Simulation summary

the LaMg(100) (Pm-3m)/GeO2(100) (P42/mnm) interface was studied in r2SCAN+rVV10 with HSE06 band edges (remark: this method failed a lab check: a barrier's change between two metals on one substrate), where its Φ_Bn equals 0.07 eV and its Φ_Bp equals 3.68 eV. Within r2SCAN with HSE06 band edges, the MoP/diamond(001) contact (remark: this method failed its lab check) is found to have a Φ_Bn of 4.36 eV and a Φ_Bp of 0.94 eV. Within r2SCAN with HSE06 band edges, the ZrGe/H-terminated diamond(001) contact (remark: this method failed its lab check) is found to have a Φ_Bn of 4.68 eV and a Φ_Bp of 0.62 eV. Within r2SCAN+rVV10 with HSE06 band edges, MoS2 monolayer contacted by Cu(100) (remark: this method failed a lab check: a barrier's change between two contacts, against spectra) is found to have a Φ_Bn of 0.558 eV and a Φ_Bp of 1.52 eV. C2/c Pd5B2(100) on Pna21 CdP2(100) was studied in r2SCAN+rVV10 with HSE06 band edges (remark: this method failed a lab check: a barrier's change between two metals on one substrate), where its Φ_Bn equals 1.38 eV and its Φ_Bp equals 0.74 eV. the TiSi/Si(110) contact, with Mg segregation was studied in r2SCAN with HSE06 band edges (remark: this method failed its lab check), where its Φ_Bn equals 0.33 eV and its Φ_Bp equals 0.79 eV. Within r2SCAN with hybrid band edges, GaN covered by a-Si0.8Al0.2O1.9 (remark: a learned potential made the glass; this method failed a lab check: barrier for electrons) is found to have a CBO (Si0.8Al0.2O1.9 minus GaN) of 3.688 eV. the Ti2Pd/ZnO(000-1) contact was studied in r2SCAN with HSE06 band edges (remark: this method failed its lab check), where its Φ_Bn equals -0.48 eV and its Φ_Bp equals 2.98 eV. Within r2SCAN with HSE06 band edges, TiSe on 3C-SiC(001) (remark: this method failed its lab check) is found to have a Φ_Bn of 0.14 eV and a Φ_Bp of 2.09 eV. Within r2SCAN with HSE06 band edges, the Ti3Ga/AlGaN2(000-1) contact (remark: this method failed its lab check) is found to have a Φ_Bn of 1.19 eV and a Φ_Bp of 2.99 eV. the LaRh(010) (Cmcm)/Ca3SnO(110) (Pm-3m) interface was studied in r2SCAN+rVV10 with HSE06 band edges (remark: this method failed a lab check: a barrier's change between two metals on one substrate), where its Φ_Bn equals 0.52 eV and its Φ_Bp equals -0.28 eV. Within r2SCAN+rVV10 with HSE06 band edges, the Nb5Si3(110) (I4/mcm)/Ca2Al2O5(010) (Ima2) interface (remark: this method failed a lab check: a barrier's change between two metals on one substrate) is found to have a Φ_Bn of 1.40 eV and a Φ_Bp of 3.89 eV. the Cr2AlC(0001) (P63/mmc)/BaBr2(001) (Pnma) interface was studied in r2SCAN+rVV10 with HSE06 band edges (remark: this method failed a lab check: a barrier's change between two metals on one substrate), where its Φ_Bn equals 1.22 eV and its Φ_Bp equals 3.97 eV. the HfMo2/6H-SiC(000-1) contact was studied in r2SCAN with HSE06 band edges (remark: this method failed its lab check), where its Φ_Bn equals 1.37 eV and its Φ_Bp equals 1.54 eV. Within r2SCAN+rVV10 with HSE06 band edges, the Re(10-10) (P63/mmc)/HfZrO4(110) (P-1) [baddeleyite (110)] interface (remark: this method failed a lab check: a barrier's change between two metals on one substrate) is found to have a Φ_Bn of 1.83 eV and a Φ_Bp of 3.54 eV. C49-TiSi2 on Si(001), with segregated Bi was studied in r2SCAN with HSE06 band edges (remark: this method failed its lab check), where its Φ_Bn equals 0.71 eV and its Φ_Bp equals 0.41 eV.